Compound, Symmetry, System, Functional, Ru Mössbauer isomer shift with respect to ruthenium metal [mm/s], e²qQ for Ru [mm/s], zz component of the Ru electric-field-gradient tensor in its principal axis system [×10²¹ V/m²], EFG asymmetry parameter η at the Ru site
Ca2Ru2Ga, Immm, 99Ru Mössbauer spectrum, r2SCAN, 0.05, 0.89, 11.5, 0.21
cubic TaCoRuGa, F-43m, 99Ru Mössbauer spectrum, r2SCAN, -0.15, -0.04, -0.55, 0.00
orthorhombic Co3RuGa4, Pmmm, 99Ru Mössbauer spectrum, r2SCAN, -0.55, -0.12, -1.49, 0.46
tetragonal CaRuRhAs2, I-4m2, 99Ru Mössbauer spectrum, r2SCAN, -0.56, 0.00, -0.04, 0.00